NiCu3Al (space group #107) was studied in SCAN+rVV10 (remark: doubtful: it includes the strain energy of another functional's geometry), where its formation energy equals -0.13 eV/atom.
Mn2Rh5Cu (space group #139) was studied in DFT-PBEsol (remark: not the ground state), where its magnetic moment equals 0.00 μB/atom.